DFT results

formula	symmetry	functional	remark	result	experiment
clinopyroxene zinc metasilicate	#15	r²SCAN	-	slope of E_g versus pressure 28.8 meV/GPa; calculated change in band gap per unit volumetric strain -1.96 eV; B 68.1 GPa	bulk modulus 75 GPa (clinopyroxene HT-C2/c)
silver osmium fluoride (Ag3OsF8)	#3	HSE	-	calculated E_g^dir 1.46 eV	-
intermetallic FePd3Pt2	#65	r²SCAN	-	average interband dielectric loss factor ε″ over the 800–2500 nm band 59	-
intermetallic Ba2MgAu	#123	r²SCAN	-	ħω_p 4.14 eV; Fermi velocity v_F (rms) 4.67 ×10⁵ m/s; product of resistivity and mean free path 14.3 ×10⁻¹⁶ Ω m²; smallest principal plasma frequency 4.06 eV; Drude plasma energy (maximum over directions) 4.17 eV; product of bulk resistivity and mean free path (ρ_0λ) along the optimal axis 13.9 ×10⁻¹⁶ Ω m²	-
C14H18N2O5Zn	#15	r2SCAN+rVV10	-	CB effective mass m_n* within the layers 3.7 m0; density-of-states mass of conduction electrons 5.9 m0; conduction-band effective DOS at room temperature 3.6e+20 per cm³; energy of the next conduction band above the lowest one 0.44 eV; hole effective mass m_h* 3.0 m0; in-plane hole effective mass 2.0 m0	-
intermetallic Sc5IrAl4	#123	r²SCAN	-	d_NN(Sc–Ir) 2.80 Å; d_NN(Sc–Al) 2.91 Å	-
intermetallic PdCuAu4	#12	r²SCAN	elastically unstable	density 16.3 g/cm^3	-
copper nickel fluoride (CuNiF5)	#2	r2SCAN+U	-	B_0 49 GPa	-
3R-Ta2CS2	R-3m	r2SCAN+rVV10	-	reflectivity (450 nm) 33 %; reflectivity (550 nm) 27 %; reflectivity (633 nm) 22 %; reflectivity (650 nm) 24 %	-
magnesium vanadium oxide (MgV4O8)	#5	r2SCAN+U	-	ratio of bulk modulus to shear modulus 2.21; longitudinal sound velocity 7.23 km s⁻¹; transverse speed of sound 3.84 km s⁻¹; mean sound speed 4.29 km s⁻¹; Debye temperature 571 K; glass limit of κ_lat 1.7 W m⁻¹ K⁻¹	-
intermetallic MgAg3ZnGa	#11	r²SCAN	-	ρλ along the worst axis 16.9 ×10⁻¹⁶ Ω m²	-
intermetallic Ag2ZnSn	#123	r²SCAN	-	formation energy per atom 0.1 eV per atom	-
magnesium palladium fluoride (Mg2PdF8)	#12	r²SCAN	-	density-of-states mass of conduction electrons 8.4 m0; conduction-band effective DOS at room temperature 6.1e+20 per cm³; energy of the next conduction band above the lowest one 0.08 eV; hole effective mass m_h* 6.5 m0; hole DOS effective mass 15 m0; effective valence band density of states (300 K) 1.4e+21 per cm³	-
sodium calcium bismuth oxide (Na3Ca2BiO6)	#70	r2SCAN shifted to the HSE06 gap	-	long-wavelength index of refraction 1.88; electronic contribution to the dielectric constant 3.52; n at 589 nm 1.94; double refraction at long wavelengths 0.032; birefringence at 589 nm 0.039; Abbe value 17	-
intermetallic Ag4ZnAl	#65	r²SCAN	-	wavelength at the reflectance minimum 510 nm; reflectivity at the dip 52 %	-
potassium calcium aluminum fluoride (KCaAlF6)	#74	r²SCAN	-	Ca quadrupolar coupling constant C_Q (absolute value) 4.59 MHz; frequency of the uppermost Ca NQR line 0.912 MHz; EFG tensor eigenvalue V_zz for Al 2.46 ×10²¹ V/m²; η_Q(Al) 0.00; Al quadrupolar coupling constant C_Q (absolute value) 8.71 MHz; frequency of the uppermost Al NQR line 2.61 MHz	-
Mg8Pd2Zn	Cm	r²SCAN	-	calculated band-gap energy 0.0 eV	-
intermetallic Hf2ZrPd	#123	r²SCAN	-	average QTAIM atomic volume of Hf 19.5 Å^3; average QTAIM atomic volume of Zr 19.3 Å^3; average QTAIM atomic volume of Pd 22.4 Å^3	-
francium molybdenum chloride (FrMoCl6)	#15	r2SCAN+U+rVV10	-	effective valence band density of states (300 K) 6.4e+19 per cm³; valence-band separation E_v1 − E_v2 within the VBM spin channel 0.16 eV; separation of the valence-band edges of the two spin channels 0.67 eV	-
intermetallic Nb6FeGa2	#189	r²SCAN	-	volume-normalized absorption cross section of a small nanosphere in water (400–700 nm) 11 μm²/μm³; volume-normalized absorption cross section of a small nanosphere in water (700–1350 nm) 3.9 μm²/μm³	-
KHf2(AsO4)3	#167	r²SCAN	-	second-order elastic constant C11 159 GPa; second-order elastic constant C12 84.1 GPa; second-order elastic constant C13 83.5 GPa; second-order elastic constant C33 139 GPa; second-order elastic constant C44 57.5 GPa; second-order elastic constant C14 -14.8 GPa	-
NiPt(BO3)2	R-3	r2SCAN+U	-	formation energy per atom -1.8 eV per atom	-
LaScZn10	Pmmm	r²SCAN	-	unscreened Drude plasma energy 4.13 eV; smallest principal Drude plasma energy ħω_p 3.66 eV; lowest plasmon energy 12.38 eV; solar absorptance α_s (opaque) 40 %; visible transmittance T_vis at a film thickness of 10 nm 18 %; hyperbolic spectral bandwidth Δ(ħω) 0.00 eV	-
ScAl3 (scandium trialuminide)	#139	r²SCAN	-	DOS at the Fermi level 0.42 per eV per atom	-
K2BiWO4(PO4)	#73	HSE	-	calculated E_g^dir 5.47 eV; calculated fundamental gap including spin–orbit effects 4.73 eV; calculated lowest direct bandgap including spin-orbit interaction 4.81 eV	-
K2MnPo2	#72	r2SCAN+rVV10	-	valence-band separation E_v1 − E_v2 within the VBM spin channel 0.00 eV	-
iron copper antimonide (Fe3CuSb8)	#10	r²SCAN	-	density 7.80 g/cm^3	-
Rb4BrCl3	#65	r2SCAN+rVV10	-	c-axis hole effective mass 2.0 m0; a-axis hole effective mass 15 m0	-
intermetallic ScZrAl	#107	r²SCAN	-	mean atomic volume 21 Å³ per atom	-
intermetallic Ni14IrZn	#38	r²SCAN	-	distance between nearest nickel atoms 2.45 Å; d_NN(Ni–Ir) 2.49 Å; d_NN(Ni–Zn) 2.49 Å	-
lithium strontium bismuth sulfide (LiSrBiS3)	#11	r²SCAN	-	density-of-states mass of conduction electrons 0.92 m0; conduction-band effective DOS at room temperature 2.2e+19 per cm³; energy of the next conduction band above the lowest one 0.36 eV; hole effective mass m_h* 1.3 m0; hole DOS effective mass 2.8 m0; effective valence band density of states (300 K) 1.2e+20 per cm³	-
rubidium thallium bromide (Rb2TlBr5)	#107	r2SCAN+rVV10	-	d_NN(Tl–Br) 2.59 Å; d_NN(Rb–Br) 3.66 Å	-